Calculated properties

Task: estimate the rev-vdW-DF2 result for an ordered monolayer of the carboxylic acid C7H5F9O2 (R-COOH → RCOO* + ½ H2, R = 1H,1H,2H,2H-perfluorohexyl) on Rh(111) (clean surface) (grafting density 2.68 molecules/nm², 1 per simulation cell).
Answer: no. of gauche bonds in tails 0 per cell, ⟨N_bonds⟩ (molecule–surface) 2 per molecule and mean bond length between adsorbate O and surface Rh 2.08 Å

Task: estimate the rev-vdW-DF2 result for an ordered monolayer of the aminosilane C10H16F9NSi (O-H* + R-SiMe2(NMe2) → O-SiMe2R* + HNMe2, R = 1H,1H,2H,2H-perfluorohexyl) on OH-terminated α-Al2O3(0001) with a bridging OH density of 15.3 nm⁻² (grafting density 2.56 molecules/nm², 2 per simulation cell).
Answer: no. of gauche bonds in tails 0 per cell, ⟨N_bonds⟩ (molecule–surface) 1 per molecule and mean bond length between adsorbate Si and surface O 1.67 Å

Q: What does rev-vdW-DF2 give for an ordered monolayer of the amine C18H39N (R-NH2 → RNH2*, R = octadecyl) on bare GaN(10-10) (3.04 molecules per nm², 1 per cell) (remark: protons moved, so the layer isn't quite the equation's product)?
A: The no. of gauche bonds in tails is 0 per cell, the ⟨N_bonds⟩ (molecule–surface) is 1 per molecule and the adsorbate nitrogen to surface gallium bond length is 1.89 Å.

Task: estimate the rev-vdW-DF2 result for an ordered monolayer of the alcohol C4H10O (R-OH → RO* + H*, R = butyl, H* on a surface anion) on pristine RuO2(110) (grafting density 2.55 molecules/nm², 1 per simulation cell) (remark: r2SCAN+rVV10's magnetism here may be an artefact; without spin, though the layer may be magnetic).
Answer: no. of gauche bonds in tails 1 per cell, ⟨N_bonds⟩ (molecule–surface) 1 per molecule and adsorbate oxygen to surface ruthenium bond length 1.98 Å

Task: estimate the rev-vdW-DF2 result for an ordered monolayer of the thiol C12H26S (R-SH → RS* + H*, R = dodecyl, H* on a surface anion) on pristine MgO(100) (grafting density 3.25 molecules/nm², 2 per simulation cell) (remark: protons moved, so the layer isn't quite the equation's product).
Answer: no. of gauche bonds in tails 0 per cell, ⟨N_bonds⟩ (molecule–surface) 1.5 per molecule and mean bond length between adsorbate S and surface Mg 2.83 Å

Q: What does rev-vdW-DF2 give for an ordered monolayer of the sulfonic acid C12H26O3S (R-SO3H → RSO3* + H*, R = dodecyl, H* on a surface anion) on uncoated beta-Ga2O3(010) (grafting density 4.37 molecules/nm², 3 per simulation cell)?
A: The no. of gauche bonds in tails is 0 per cell, the ⟨N_bonds⟩ (molecule–surface) is 1.33 per molecule and the mean bond length between adsorbate O and surface Ga is 1.97 Å.

Task: estimate the rev-vdW-DF2 result for an ordered monolayer of the thiol C10H5F17S (R-SH → RS* + ½ H2, R = 1H,1H,2H,2H-perfluorodecyl) on bare Cu(110) (3.19 molecules per nm², 2 per cell) (remark: without the metal adatoms that real thiolates bind).
Answer: no. of gauche bonds in tails 0 per cell, ⟨N_bonds⟩ (molecule–surface) 2 per molecule and mean bond length between adsorbate S and surface Cu 2.26 Å

Q: What does rev-vdW-DF2 give for an ordered monolayer of the carboxylic acid C5H10O2 (R-COOH → RCOO* + ½ H2, R = butyl) on bare Ti(0001) (3.85 molecules per nm², 2 per cell) (remark: r2SCAN+rVV10's magnetism here may be an artefact; a carboxylate has bent over, and binds through its carbon too; without spin, though the layer may be magnetic)?
A: The no. of gauche bonds in tails is 0 per cell, the ⟨N_bonds⟩ (molecule–surface) is 9 per molecule, the mean bond length between adsorbate O and surface Ti is 2.11 Å and the mean bond length between adsorbate C and surface Ti is 2.39 Å.